Computed values

| compound | space group | case | functional | remark | result |
|---|---|---|---|---|---|
| CuCoWNb | No. 25 | on the lattice of NbWIrCu | r2SCAN | - | mean nearest-neighbour (NN) spacing 2.697 Å; average Co-site bond length (12 nearest neighbors) 2.747 Å |
| CuPtF4 | No. 71 | - | PBEsol | - | mean nearest-neighbour (NN) spacing 1.959 Å; unit cell dimension a 2.846 Å; lattice parameter b 7.017 Å; c lattice constant 7.814 Å; average Cu-site bond length (6 nearest neighbors) 2.036 Å |
| ordered Sn0.5Ge0.25Si0.25 | No. 166 | +2.4% biaxial strain in the (11-20) plane, other dimensions held | r2SCAN | - | mean nearest-neighbour (NN) spacing 2.649 Å; shortest Sn–X distance (X in the first shell) 2.665 Å; longest Sn–neighbour distance in the first coordination sphere 2.776 Å |
| SnGeSSe | Pm | +0.75% shear strain between [100] and [001] | r²SCAN+rVV10 | - | mean nearest-neighbour (NN) spacing 2.565 Å; shortest Se–X distance (X in the first shell) 2.560 Å; longest Se–neighbour distance in the first coordination sphere 3.440 Å |
| In3Y9O2 | No. 164 | +3.6% shear strain between [11-20] and [1-100] | r2SCAN | - | mean nearest-neighbour (NN) spacing 2.600 Å; shortest Y–X distance (X in the first shell) 2.348 Å; longest Y–neighbour distance in the first coordination sphere 2.440 Å |
| Zr27O49 | No. 156 | +1.6% biaxial strain in the (11-20) plane, other dimensions held | r2SCAN | doubtful: the cells may differ in a second way, such as a distortion that only some of them made, so their differences needn't come from the stated change | mean nearest-neighbour (NN) spacing 2.192 Å; shortest O–X distance (X in the first shell) 2.099 Å; longest O–neighbour distance in the first coordination sphere 2.630 Å |
| In4C3 | No. 166 | +4.5% uniaxial strain along [11-20], other dimensions held | r2SCAN | - | mean nearest-neighbour (NN) spacing 2.259 Å; shortest C–X distance (X in the first shell) 2.227 Å; longest C–neighbour distance in the first coordination sphere 2.527 Å |
| CuYF6 | No. 166 | - | PBEsol | doubtful | mean nearest-neighbour (NN) spacing 1.950 Å; c lattice constant 6.622 Å |
| MnTi2Se4 | C2/m | spins 120° spiral | PBEsol | - | mean nearest-neighbour (NN) spacing 2.533 Å |
| C2H4N2Te2 | No. 14 | on the lattice of C2H4N2Se2 | HSE06+D3 | - | mean nearest-neighbour (NN) spacing 1.248 Å; mean first-shell distance at the Te site 2.002 Å |
| FeCo | No. 67 | +2.25% shear strain between [010] and [100] | PBEsol | - | mean nearest-neighbour (NN) spacing 2.392 Å; shortest Fe–X distance (X in the first shell) 2.392 Å; longest Fe–neighbour distance in the first coordination sphere 2.443 Å |
| Sn4S6SeTe | No. 156 | on the lattice of Zr4S6SeTe | r²SCAN+rVV10 | - | mean nearest-neighbour (NN) spacing 2.622 Å; mean first-shell distance at the Sn site 2.603 Å |
| TaNbS4 | P-3m1 | +2% biaxial strain in the (0001) plane, other dimensions held | r²SCAN+D3(BJ) | - | mean nearest-neighbour (NN) spacing 2.487 Å; shortest Ta–X distance (X in the first shell) 2.485 Å; longest Ta–neighbour distance in the first coordination sphere 2.487 Å |
| orthorhombic CoMnGe | - | +1.12% shear strain between [100] and [001] | PBEsol | - | mean nearest-neighbour (NN) spacing 2.374 Å; shortest Co–X distance (X in the first shell) 2.299 Å; longest Co–neighbour distance in the first coordination sphere 2.338 Å |
| Zn4RhIrSr2 | No. 38 | +3.38% shear strain between [001] and [100] | r2SCAN | - | mean nearest-neighbour (NN) spacing 2.676 Å; shortest Ir–X distance (X in the first shell) 2.539 Å; longest Ir–neighbour distance in the first coordination sphere 2.562 Å |
| KMnVF6 | P312 | -3% biaxial strain in the (0001) plane, other dimensions held | HSE06 | - | mean nearest-neighbour (NN) spacing 2.030 Å; shortest F–X distance (X in the first shell) 1.937 Å; longest F–neighbour distance in the first coordination sphere 2.103 Å |
| SnSe | No. 194 | on the lattice of SnS | r2SCAN | - | mean nearest-neighbour (NN) spacing 2.929 Å; average Se-site bond length (6 nearest neighbors) 2.929 Å |
| Mn5Fe | Cm | +1.6% biaxial strain in the (100) plane, other dimensions held | r2SCAN | - | mean nearest-neighbour (NN) spacing 2.411 Å; shortest Mn–X distance (X in the first shell) 2.390 Å; longest Mn–neighbour distance in the first coordination sphere 2.504 Å |
| InTlK2Sb2 | No. 8 | on the lattice of K2AlInSb2 | HSE06 | - | mean nearest-neighbour (NN) spacing 3.029 Å; average Tl-site bond length (4 nearest neighbors) 2.979 Å |
| CdMo2C | No. 160 | on the lattice of Mo2GaC | r2SCAN | - | mean nearest-neighbour (NN) spacing 2.257 Å; average Cd-site bond length (13 nearest neighbors) 2.952 Å |
| FeTlCl6 | No. 148 | spins 120° spiral | PBEsol | - | mean nearest-neighbour (NN) spacing 2.395 Å |
| AlPt2Lu | No. 225 | on the lattice of ScPt2Al | r2SCAN | - | mean nearest-neighbour (NN) spacing 2.750 Å; average Lu-site bond length (8 nearest neighbors) 2.750 Å |
| GaCrB2O6 | No. 148 | spins up-up-down | PBEsol | - | mean nearest-neighbour (NN) spacing 1.504 Å |
| Al3Mo3NbTi | No. 25 | +1.5% shear strain between [100] and [001] | r2SCAN | - | mean nearest-neighbour (NN) spacing 2.691 Å; shortest Mo–X distance (X in the first shell) 2.654 Å; longest Mo–neighbour distance in the first coordination sphere 3.382 Å |
| Ni6Mn3CrNb2 | No. 12 | on the lattice of Nb2CrMn3Ru6 | PBEsol | - | mean nearest-neighbour (NN) spacing 2.557 Å; mean first-shell distance at the Ni site 2.769 Å |
| Y2Se3 | No. 164 | +0.75% shear strain between [1-100] and [0001] | PBEsol | - | mean nearest-neighbour (NN) spacing 2.820 Å; shortest Y–X distance (X in the first shell) 2.749 Å; longest Y–neighbour distance in the first coordination sphere 3.130 Å |
| Ni7Hf | No. 187 | +1.2% shear strain between [1-100] and [0001] | PBEsol | - | mean nearest-neighbour (NN) spacing 2.459 Å; shortest Ni–X distance (X in the first shell) 2.393 Å; longest Ni–neighbour distance in the first coordination sphere 2.683 Å |
| Hf2La2SiO9 | No. 12 | on the lattice of La2Ti2SiO9 | r2SCAN | - | mean nearest-neighbour (NN) spacing 1.894 Å; average Hf-site bond length (6 nearest neighbors) 2.027 Å |
| VAgLiF6 | No. 149 | on the lattice of NaLiVF6 | r2SCAN | - | mean nearest-neighbour (NN) spacing 1.922 Å; average Ag-site bond length (6 nearest neighbors) 2.276 Å |
| HgAg2SiSe2Te2 | No. 6 | -3.6% uniaxial strain along [001], other dimensions held | r2SCAN | - | mean nearest-neighbour (NN) spacing 2.475 Å; shortest Si–X distance (X in the first shell) 2.264 Å; longest Si–neighbour distance in the first coordination sphere 2.538 Å |
| BiPtTb | No. 216 | on the lattice of TbPtSb | PBEsol | - | mean nearest-neighbour (NN) spacing 2.832 Å; average Bi-site bond length (4 nearest neighbors) 2.832 Å |
| PtSnTiSe6 | No. 146 | on the lattice of TiSnPtS6 | r²SCAN+D3(BJ) | - | mean nearest-neighbour (NN) spacing 2.515 Å; average Se-site bond length (3 nearest neighbors) 2.557 Å |